[r2SCAN] Ag₄MgY₃ in P4/mmm: ρλ figure of merit along the worst transport axis = 13.1 ×10⁻¹⁶ Ω m²